Q: What does r2SCAN give for half-Heusler TiCoSb (space group F-43m)?
A: The band gap at 300 K in r2SCAN is 1.06 eV.

Q: What does r2SCAN give for tetragonal MgCdZn₂O₄ (space group No. 121)?
A: The largest shear thickness coupling k2 is 15.4 %, the largest clamped film e31f is 0.95 C/m² and the largest harvesting figure is 11.3 GPa.

Task: estimate the HSE06 result for monoclinic MgSb₂Se₄ (space group No. 12).
Answer: electronic permittivity 8.29, refractive index 2.88, birefringence 0.655, reflectance below the gap 0.235 and electronic polarisability 33.6 Å³ per formula unit

Q: What does r2SCAN give for CsCl-type MgPd?
A: The mean on site force constant (Mg) is 95 N/m and the mean on site force constant (Pd) is 86 N/m.